rhombohedral neodymium oxyfluoride [R-3m], hole transport; HSE; thermoelectric power at 900 K and a carrier density of 1e+18 cm⁻³: 798 μV K⁻¹; thermoelectric power at 900 K and a carrier density of 1e+19 cm⁻³: 600 μV K⁻¹; thermoelectric power at 900 K and a carrier density of 1e+20 cm⁻³: 402 μV K⁻¹; thermoelectric power at 900 K and a carrier density of 1e+21 cm⁻³: 203 μV K⁻¹
monoclinic RbLa2NbO6 [C2/m], at 600 K; r²SCAN; intragrain lattice thermal conductivity along a for a grain size of 100 nm: 1.7 W m⁻¹ K⁻¹; b-axis lattice thermal conductivity of a single 100 nm grain: 2.0 W m⁻¹ K⁻¹; c-axis lattice thermal conductivity of a single 100 nm grain: 1.4 W m⁻¹ K⁻¹
HfTa(PO4)3 [R3c], at 300 K; r²SCAN; phonon frequency below which 50% of the heat is carried for a grain size of 100 nm: 70 cm^-1; phonon frequency below which 90% of the heat is carried for a grain size of 100 nm: 234 cm^-1
tetragonal YbBi2O4Cl [P4/mmm]; r2SCAN and HSE06; frequency of the strongest IR mode: 285 cm^-1; infrared intensity IIR of the strongest IR-active phonon: 3786 km/mol; total infrared intensity: 6326 km/mol; frequency of the highest polar LO mode: 560 cm^-1